We ran HSE06 on Cu replacing Hg (next to 1 Se and 3 Te) in Hg3CdSeTe3 (Amm2) (1 in every 12 substituted) and found that its calculated largest energy gap near the Fermi level is 0.216 eV and its calculated highest occupied to lowest unoccupied eigenvalue gap is 0.000 eV.